Computed values

When the (110) surface of HfPdZn4 (space group P4/mmm) (10.6 Å film) is calculated with HSE06 hybrid DFT (remark: doubtful: it includes the strain energy of another functional's geometry), the specific surface energy is 1.26 J m⁻².
We ran HSE06 hybrid DFT on a (11-20) film of SrSn2Ge2 (~10 Å thick, indexed on the ordered crystal's axes, outermost Sn replaced by Al) and found that its WF is 3.31 eV.
We ran rVV10 on U4Co3PtSn2 (space group Amm2) (remark: doubtful) and found that its E_form is -0.35 eV atom⁻¹.
When Zn substituting for Si (Zn_Si) in thortveitite (scandium disilicate) (1 out of 8) is calculated with r²SCAN+rVV10, the total spin moment ms of the cell is 2 Bohr magnetons and the largest on-site spin moment is 0.749 Bohr magnetons.
When a (100)-oriented LaRh2P2 surface (space group I4/mmm) (4.1 Å thin film) is calculated with optB88-vdW, the WF is 3.87 eV.
We ran HSE06 hybrid DFT on N substituting for O in ilmenite NiTiO3 (space group R-3) (1 in 24) (remark: not the ground state; doubtful: it includes the strain energy of another functional's geometry) and found that its substitutional energy is 5.03 eV.
When a (010)-oriented RuIrCo4 surface (space group Amm2) (5.2 Å thin film) is calculated with HSE06 hybrid DFT, the magnetic moment per atom is 1.70 μ_B/atom.
When Mn substituting for Fe (Mn_Fe) in Cr7Fe (space group R-3m) (1 out of 4) is calculated with DFT (PBEsol), the a is 7.940 Å, the c is 9.744 Å, the doped-site bond distance d_avg, averaged over the 8 nearest neighbours is 2.431 Å and the ΔV_atom/V_atom is 0.145 %.
We ran r2SCAN meta-GGA on a neutral Mo-on-Ti antisite defect (Mo_Ti) in Zr2TiMoC4 (space group R3m) (32-atom cell, chemical potentials of the pure elements) and found that its formation energy is 1.83 eV.
We ran HSE06 hybrid DFT on a neutral Mn-on-Si antisite defect (Mn_Si) in Zr3MnAl3Si2 (space group P-62m) (27-atom host supercell) and found that its average DOS within approximately ±0.4 eV of the Fermi level is 0.354 states/eV per atom.
When Al substituting for Zn (Al_Zn) (site 3 of 3) in SrZn3 (space group C2/m) (1 out of 27) is calculated with r2SCAN meta-GGA, the substitutional energy is -0.17 eV.
When a neutral Nb-on-Al antisite defect (Nb_Al) in Sr3NbAl2O9 (space group P-3m1) (45-atom cell, chemical potentials of the pure elements) is calculated with r2SCAN meta-GGA, the formation energy is -3.77 eV.